{"formula": "the reaction SiBr4* → SiBr3* + Br* on Mo(111)", "xc": "harmonic transition-state theory on RPBE//rev-vdW-DF2", "remark": "it probably has a faster way to split; no saddle, as the path falls straight to the products; a reactant or product has no intact minimum; further bonds break past the saddle", "log10 of the backward rate constant in s⁻¹ (300 °C, per site at unit coverages)": -17.7}
{"formula": "CH3CH2OH* → CH3CH2O* + H* on Cp-precovered Ir(111) (1.9 Cp/nm²)", "case": "surface cell area 1.61 nm²", "xc": "optB88-vdW//rev-vdW-DF2", "remark": "the same calculation in rev-vdW-DF2 missed its lab check on clean surfaces' barriers; the layer has a lower arrangement that the search missed; it binds differently on the clean surface; the clean surface's cell may differ in width", "energy of the transition state less that on the clean surface, both relative to the gas [eV]": 0.00}
{"formula": "vacancy–substitutional complex V_Te–Ti_Mo in a freestanding 2H-MoTe2 sheet", "xc": "HSE", "remark": "a lower bound, as the guest's own compounds aren't counted; not checked against measurements", "formation energy when neutral (Mo-rich, with Ti from hcp Ti) [eV]": 1.01, "formation energy when neutral (Te-rich, with Ti from hcp Ti) [eV]": 0.51}
{"formula": "amorphous oxide of In and Ga in the atomic ratio 1:5", "case": "O atom (bonded to 1 In and 2 Ga; 3.03 Å from the defect) at an O vacancy (charge 0; the missing O was bonded to 1 In and 2 Ga; nearest metals In at 1.4 Å, Ga at 1.5 Å, Ga at 2.5 Å, In at 3.4 Å and Ga at 3.6 Å)", "xc": "r²SCAN", "remark": "not checked against measurements; a learned potential made the glass; with the core hole its sign may differ", "initial-state O 1s binding-energy shift (relative to its element's mean in the defect-free film) [eV]": 0.13, "initial-state O 1s binding-energy shift (relative to the same atom without the defect) [eV]": -0.09}
{"formula": "the reaction Rh(C2H4)2(acac)* → Rh(C2H4)(acac)* + C2H4* on Rh(111) precovered with 5.1 C2H5 per nm²", "case": "1.57 nm² cell, acac: acetylacetonate", "xc": "rev-vdW-DF2", "remark": "this method missed its lab check on clean surfaces' barriers; the barrier may be too high, as the path starts above the reactants' lowest state; no saddle, and the path may rise further", "energy of the proposed path's top above the adsorbed reactant [eV]": 1.43, "energy of the proposed path's top relative to the gas-phase reactant [eV]": 0.73}
{"formula": "polar Pca2_1 Hf0.5Zr0.5O2(001) slab between the (110) faces of two tungsten electrodes shorted together", "case": "8 cation planes thick, ordered alloy, bcc W strained to fit the film, abrupt single-domain model, polarization counted from cubic fluorite, with Mo in place of the metal of the electrode's first plane at its top interface, at the top electrode", "xc": "r2SCAN+rVV10", "remark": "this method missed its lab check; includes any change in the interface's bonding", "change in the electron barrier on polarization switching (pointing away from the electrode minus toward it) [eV]": 0.02, "effective screening length [Å]": 0.001}
{"formula": "BAs", "sg": "F-43m", "case": "cadmium on the boron sublattice at the B-core 90° Shockley partial dislocation, Burgers vector 1/6⟨112⟩, line along ⟨110⟩, glide plane (111), core structure: glide set, with the double-period reconstruction, one defect per 13.5 Å of line", "xc": "HSE06 on r2SCAN geometries", "remark": "the same calculation in r2SCAN missed its lab check in Si", "binding energy to the dislocation (positive if they attract, Fermi level at mid-gap, charge 0 at the core and -1 in the bulk) [eV]": 1.24, "binding energy to the dislocation (positive if they attract, charge +1) [eV]": 2.46, "binding energy to the dislocation (positive if they attract, charge 0) [eV]": 1.91}
{"formula": "a-Al2O3 functionalized with OH at 7.2 groups/nm²", "case": "C atom (bonded to 3 H and O; C-O 1.47 Å; one of 2 alike) of intact adsorbed SiPh(OMe)3, surface concentration Γ = 0.45 nm⁻²", "xc": "PBEsol ΔSCF on r2SCAN+rVV10 geometries", "remark": "its lab check passed, but had no case like this; one small patch, and a learned potential made the glass; the surface is metastable, as it has a lower form", "core-level C 1s binding energy (from the vacuum level of the adsorbate-free surface, calibrated to one measured line) [eV]": 291.98}
{"formula": "β-Si3N4", "sg": "P63/m", "case": "C on Si's site next to Hf on Si's site, charge -1, spin 1/2, about Cs symmetry", "xc": "r2SCAN on HSE06 geometries", "net spin on all the C atoms [electrons]": 0.63, "net spin on all the Hf atoms [electrons]": 0.04, "net spin on all the N atoms [electrons]": 0.21, "net spin on all the Si atoms [electrons]": 0.12}
{"formula": "amorphous Si46N32C26H28 (SiCN:H, [H] = 21 at.%)", "case": "reaction Si-N + HCl → Si-Cl + H-N of one molecule with one Si-N bond, at one 1.71 Å bond picked for a low transition state and as typical, with the attacked Si bonded to 1 H and 3 N, and the leaving N to 1 H and 2 Si at angles of 92° and 131° to the bond", "xc": "PBE0-D3(BJ) on r2SCAN+rVV10 geometries", "remark": "not checked against measurements; the glass is a bond-switching model; this glass's gap and easiest reactions may be those of defects", "energy of the molecule beside the bond before it reacts (relative to the free gas and the empty glass) [eV]": -0.60}
{"formula": "a free-standing (010) film of 6 cation layers cut from polar orthorhombic (Pca21) HfO2", "case": "polar axis c, 2×1 cell, bare, doped with 2 Al for Hf and 1 O vacancy per 53 Å² cell, dopants in the second cation layer at the face with the higher vacuum level before doping", "xc": "PBEsol on r2SCAN+rVV10 geometries", "remark": "not checked against measurements", "solution energy (taking up corundum and giving off monoclinic HfO2) [eV per Al]": 0.506, "change on doping in the vacuum-level step (face with the higher vacuum level before doping minus face with the lower vacuum level before doping) [eV]": -0.38}
{"formula": "SiBrN(CH3)2 adsorbed on Si-terminated C49-TiSi2(021) (axes a < c < b)", "xc": "rev-vdW-DF2", "net Bader charge on the adsorbate [e]": -0.44, "work function change on adsorption (one adsorbate per 1.36 nm²) [eV]": -0.54, "highest harmonic wavenumber of the adsorbate [cm-1]": 3021}
{"formula": "tetragonal rutile SnO2", "case": "Bi_Sn, charge 0, spin 1/2, about D2h symmetry, nucleus: Sn with 6 O at 2.06 to 2.07 Å, 4.75 Å from the atom with the most spin, mean of 4 alike", "xc": "PBEsol on HSE06 geometries", "net spin on the atom (in its Voronoi cell) [electrons]": 0.001}
{"formula": "amorphous oxide of Ga and Zn in the atomic ratio 2:1", "case": "Ga atom (bonded to 4 O; 2.94 Å from the defect) at an O vacancy holding one H (charge -1; as H on metal; the missing O was bonded to 2 Ga and 1 Zn; nearest metals Ga at 1.4 Å, Zn at 1.8 Å, Ga at 2.2 Å, Ga at 3.1 Å and Ga at 3.2 Å)", "xc": "LAK on r2SCAN geometries", "remark": "such values missed their lab check; a learned potential made the glass; metals trap two of the electrons", "quadrupole coupling C_Q of ⁷¹Ga [MHz]": -9.2}
{"formula": "wurtzite GaN", "sg": "P63mc", "case": "Sc on Ga's site next to interstitial N, charge 0, C1 but nearly Cs symmetry, local vibrational mode: the 3rd highest of 3, in a phonon gap", "xc": "r²SCAN", "remark": "its lab check passed, but had no case like this", "harmonic wavenumber [cm-1]": 397, "harmonic wavenumber (¹⁵N in place of ¹⁴N at the defect's N) [cm-1]": 394}
{"formula": "Zn substitutional at the Hf site of freestanding single-layer 1T-HfS2", "xc": "HSE", "remark": "such sites, shapes and spins missed their lab check", "net spin moment (charge +2) [μB]": 0.0, "distance from the Zn atom to its nearest neighbour, S (charge +2) [Å]": 2.25, "Bader charge of the Zn atom (charge +2) [e]": 0.91, "net spin moment (charge +1) [μB]": 1, "distance from the Zn atom to its nearest neighbour, S (charge +1) [Å]": 2.27, "Bader charge of the Zn atom (charge +1) [e]": 0.93}
{"formula": "the reaction Co(CH3N(CH2)CH2CH2N(CH3)CH3)* → Co* + CH3N(CH2)CH2CH2N(CH3)CH3* on Al/Co-terminated CoAl(110) precovered with 2.2 I per nm²", "case": "0.91 nm² cell", "xc": "harmonic transition-state theory on optB88-vdW//rev-vdW-DF2", "remark": "the same calculation in rev-vdW-DF2 missed its lab check on clean surfaces' barriers; the barrier may be too high, as the path starts above the reactants' lowest state; only an estimate, as no saddle converged", "log10 of the forward rate constant in s⁻¹ (200 °C)": -3.8, "log10 of the forward rate constant in s⁻¹ (300 °C)": -0.9, "log10 of the forward rate constant in s⁻¹ (400 °C)": 1.2, "log10 of the backward rate constant in s⁻¹ (300 °C, per site at unit coverages)": 2.6}
{"formula": "polar orthorhombic (Pca21) Hf0.5Zr0.5O2 with Sr on 3.12% of the cation sites and W on 3.12% of the cation sites", "case": "stress-free, one quasi-random Hf15Zr15SrWO64 cell", "xc": "GGA-PBEsol", "remark": "not checked against measurements", "mean optical permittivity": 5.37}
{"formula": "the aqueous cleavage of the Si-Si bond of SiHF-Si on an edge of a ten-atom cage cut from silicon and capped with H, as on a (100) face (a cluster model of silicon) by water (helped by NH3)", "case": "3 further explicit waters, etchant at 1 mol/L, associative path", "xc": "PBE0-D3(BJ)/SMD//B3LYP-D4", "remark": "this method missed its lab check; the change with temperature is unreliable", "log10 of the Eyring rate per bond in s⁻¹ (80 °C, 1 mol/L of etchant)": 6.6}
{"formula": "non-crystalline In–Ga–Zn oxide with [In]:[Ga]:[Zn] = 1:4:1", "case": "Ga atom (bonded to 4 O; 3.54 Å from the defect) at an O vacancy holding one H (charge -1; as H on metal; the missing O was bonded to 3 Ga; nearest metals Ga at 1.7 Å, Ga at 1.7 Å, Ga at 1.7 Å, Ga at 3.5 Å and Ga at 3.7 Å)", "xc": "r²SCAN", "remark": "such values missed their lab check; a learned potential made the glass; metals trap two of the electrons, and in HSE06 such forms are almost never as stable as charge +1", "quadrupole coupling C_Q of ⁷¹Ga [MHz]": -20.7, "field-gradient asymmetry η": 0.23}
{"formula": "aqueous oxidation of the Si-H bond in SiF3-H by H2O2 with HCl", "case": "3 more explicit waters, c(etchant) = 1 mol/L, etchant preassembled, oxidation in multiple steps", "xc": "r2SCAN-D4/SMD//B3LYP-D4", "remark": "this method missed its lab check", "Gibbs energy of the reactant complex relative to the separated reactants (25 °C) [kJ/mol]": 28.3, "Gibbs energy of the intermediate relative to the separated reactants (adduct, 25 °C) [kJ/mol]": 33.5, "Gibbs energy of the second transition state relative to the separated reactants (Si-O forms, H-O forms, Si-H breaks, O-O breaks and H transfer, 25 °C) [kJ/mol]": 44.8, "Gibbs energy of the product complex relative to the separated reactants (25 °C) [kJ/mol]": -434.5}
{"formula": "β-Ga2O3", "case": "Li_Ga–v_O complex, charge +2, spin 1, on the Ga site with 4 O at a mean 1.84 Å and the O site with 3 Ga at a mean 1.91 Å, about Cs symmetry, nucleus: Ga with 6 O at 1.92 to 2.06 Å, 2.02 Å from the atom with the most spin, mean of 2 alike", "xc": "HSE", "net spin on the atom (in its Voronoi cell) [electrons]": -0.006, "net s spin on the atom (in its PAW sphere) [electrons]": -0.003, "net p spin on the atom (in its PAW sphere) [electrons]": -0.006}
{"formula": "H at an interstitial site near the interface of nitrided SiO2 on 4H-SiC(11-20)", "case": "within amorphous SiO2, 4.9 Å off interface 2, attached to 1 O in charge state q = +1, to 1 Si in charge state q = -1", "xc": "HSE", "remark": "one site in one model; this method missed its lab check", "isotropic H-1 hyperfine coupling of the atom with the most spin (charge state 0) [MHz]": 1464.5}
{"formula": "monoclinic ZrO2", "case": "F_O–Ga_Zr complex, charge +1, spin 1/2, on the O site with 3 Zr at a mean 2.09 Å, about C1 symmetry, nucleus: Zr with 7 O at 2.04 to 2.33 Å, 2.33 Å from the atom with the most spin", "xc": "r2SCAN on HSE06 geometries", "remark": "a lower, rearranged state exists; the isotropic part lacks core polarization; in a test radical the isotropic part was over 25% off the all-electron value", "axial ⁹¹Zr hyperfine coupling b (A∥ = a + 2b) [MHz]": 0.32}